{"formula": "amorphous HfO2 surface bearing 6.7 OH groups per nm²", "case": "tetrakis(dimethylamido)hafnium adsorbed on a full inhibitor layer of (dimethylamino)trimethylsilane (bound by SiMe3(NMe2) + H* → SiC3H9* + C2H7N; 2.5 per nm²), less one molecule per cell,, 1.19 nm² of surface per supercell", "xc": "transition-state theory on ωB97M-V//r²SCAN+rVV10", "remark": "not checked against measurements; one patch of a glass that a learned potential made; with estimated vibrations", "Arrhenius activation energy for molecular desorption (250 °C) [eV]": 1.03, "decadic logarithm of the molecular desorption rate constant in s⁻¹ at 150 °C": 6.8, "decadic logarithm of the molecular desorption rate constant in s⁻¹ at 250 °C": 9.1, "decadic logarithm of the molecular desorption rate constant in s⁻¹ at 350 °C": 10.7}
{"formula": "CoSi2", "sg": "Fm-3m, #225", "case": "CaF2-type, under pure shear stress on (111) along [-1-12]", "xc": "r2SCAN", "remark": "past the first instability in r2SCAN", "length of the most stretched Si–Si bond at 14% shear strain [Å]": 3.013, "length of the most stretched Si–Si bond at 17.5% shear strain [Å]": 3.116, "length of the most stretched Si–Si bond at 21% shear strain [Å]": 3.207, "length of the most stretched Si–Si bond at 24.5% shear strain [Å]": 3.293, "length of the most stretched Si–Si bond at 28% shear strain [Å]": 3.395, "length of the most stretched Si–Si bond at 31.5% shear strain [Å]": 3.474}
{"formula": "ligand substitution [Zn(C2H3O2)(H2O)5]⁺ + C2H3O2⁻ → [Zn(C2H3O2)2(H2O)4] + H2O in aqueous solution", "case": "ligand, in any protonation state: acetate", "xc": "DLPNO-CCSD(T)/CBS//B3LYP-D4 plus ωB97M-V/SMD solvation with no outer waters", "remark": "the same calculation in ωB97M-V/SMD missed its lab check; the method's mean absolute error on like measurements is 9.5 log units", "log10 of the complex formation constant at 25 °C": 5.5}
{"formula": "vacant N site near the interface of Si3N4 on both polar faces of GaN", "case": "0.8 Å into the GaN from interface 2, the N face, (000-1), of GaN against Si3N4, total charge +1, reaction: the N vacancy + H2 → 2 H on its cations", "xc": "r2SCAN", "remark": "one path at one site in one model; the H2 is bound to the site; not checked against measurements", "reverse activation energy [eV]": 1.34}